Computed values

With DD-RSH-CAM, we obtain for Mn on Ga's site in GaAl3P4 [P-43m] (an ordered alloy) a minimum Mn–P interatomic distance in charge state +1 of 2.45 Å, an off-center displacement of Mn (charge state +1) of 0.02 Å, a minimum Mn–P interatomic distance in charge state 0 of 2.46 Å, an off-center displacement of Mn (charge state 0) of 0.00 Å, a minimum Mn–P interatomic distance in charge state -1 of 2.48 Å and an off-center displacement of Mn (charge state -1) of 0.00 Å.